Within DFT (r2SCAN), CoGa3 (space group #63) is found to have a plasma energy ħω_p of 2.62 eV, an RMS Fermi velocity of 4.43 ×10⁵ m/s, a ρ·λ of 34.7 ×10⁻¹⁶ Ω m², a lowest free-carrier plasma energy of 2.07 eV, a largest intraband plasma frequency of 2.90 eV and a ρλ product along the best axis of 28.4 ×10⁻¹⁶ Ω m².
La2MgSi3 (space group Fmmm) was studied in DFT (r2SCAN), where its plasma energy ħω_p equals 2.34 eV, its RMS Fermi velocity equals 4.24 ×10⁵ m/s, its ρ·λ equals 40.3 ×10⁻¹⁶ Ω m², its lowest free-carrier plasma energy equals 2.09 eV, its largest intraband plasma frequency equals 2.65 eV and its ρλ product along the best axis equals 32.4 ×10⁻¹⁶ Ω m².
Within DFT (r2SCAN), V6Mo5Rh (space group #71) is found to have a plasma energy ħω_p of 5.34 eV, an RMS Fermi velocity of 5.33 ×10⁵ m/s, a ρ·λ of 9.78 ×10⁻¹⁶ Ω m², a lowest free-carrier plasma energy of 5.10 eV, a largest intraband plasma frequency of 5.68 eV and a ρλ product along the best axis of 8.96 ×10⁻¹⁶ Ω m².
Ba2AuAl7 (space group #99) was studied in DFT (r2SCAN), where its plasma energy ħω_p equals 3.70 eV, its RMS Fermi velocity equals 5.99 ×10⁵ m/s, its ρ·λ equals 23.0 ×10⁻¹⁶ Ω m², its lowest free-carrier plasma energy equals 3.09 eV, its largest intraband plasma frequency equals 3.97 eV and its ρλ product along the best axis equals 19.8 ×10⁻¹⁶ Ω m².
Mn3RuS6 (space group #148) was studied in DFT (r2SCAN), where its plasma energy ħω_p equals 1.94 eV, its RMS Fermi velocity equals 2.66 ×10⁵ m/s, its ρ·λ equals 37.2 ×10⁻¹⁶ Ω m², its lowest free-carrier plasma energy equals 1.81 eV, its largest intraband plasma frequency equals 2.16 eV and its ρλ product along the best axis equals 30.4 ×10⁻¹⁶ Ω m².
Within DFT (r2SCAN), MgZr5Ru6 (space group #71) is found to have a plasma energy ħω_p of 4.61 eV, an RMS Fermi velocity of 6.54 ×10⁵ m/s, a ρ·λ of 16.0 ×10⁻¹⁶ Ω m², a lowest free-carrier plasma energy of 4.22 eV, a largest intraband plasma frequency of 5.04 eV and a ρλ product along the best axis of 13.1 ×10⁻¹⁶ Ω m².
Hf6RhBi2 (space group #189) was studied in DFT (r2SCAN), where its plasma energy ħω_p equals 3.43 eV, its RMS Fermi velocity equals 4.42 ×10⁵ m/s, its ρ·λ equals 18.6 ×10⁻¹⁶ Ω m², its lowest free-carrier plasma energy equals 1.84 eV, its largest intraband plasma frequency equals 5.35 eV and its ρλ product along the best axis equals 7.78 ×10⁻¹⁶ Ω m².
Y5Mg4In (space group #123) was studied in DFT (r2SCAN), where its plasma energy ħω_p equals 2.88 eV, its RMS Fermi velocity equals 3.17 ×10⁵ m/s, its ρ·λ equals 21.0 ×10⁻¹⁶ Ω m², its lowest free-carrier plasma energy equals 2.08 eV, its largest intraband plasma frequency equals 3.20 eV and its ρλ product along the best axis equals 17.0 ×10⁻¹⁶ Ω m².
CoPt (space group #141) was studied in DFT (r2SCAN), where its plasma energy ħω_p equals 6.02 eV, its RMS Fermi velocity equals 5.21 ×10⁵ m/s, its ρ·λ equals 8.21 ×10⁻¹⁶ Ω m², its lowest free-carrier plasma energy equals 5.79 eV, its largest intraband plasma frequency equals 6.45 eV and its ρλ product along the best axis equals 7.12 ×10⁻¹⁶ Ω m².
YHf5 (space group #189) was studied in DFT (r2SCAN), where its plasma energy ħω_p equals 3.21 eV, its RMS Fermi velocity equals 3.70 ×10⁵ m/s, its ρ·λ equals 19.4 ×10⁻¹⁶ Ω m², its lowest free-carrier plasma energy equals 2.76 eV, its largest intraband plasma frequency equals 3.42 eV and its ρλ product along the best axis equals 18.2 ×10⁻¹⁶ Ω m².
WCr2Al (space group #44) was studied in DFT (r2SCAN), where its plasma energy ħω_p equals 0.53 eV, its RMS Fermi velocity equals 2.37 ×10⁵ m/s, its ρ·λ equals 441 ×10⁻¹⁶ Ω m², its lowest free-carrier plasma energy equals 0.41 eV, its largest intraband plasma frequency equals 0.67 eV and its ρλ product along the best axis equals 287 ×10⁻¹⁶ Ω m².
TiTcRhSn (space group #216) was studied in DFT (r2SCAN), where its plasma energy ħω_p equals 0.38 eV, its RMS Fermi velocity equals 2.29 ×10⁵ m/s and its ρ·λ equals 964 ×10⁻¹⁶ Ω m².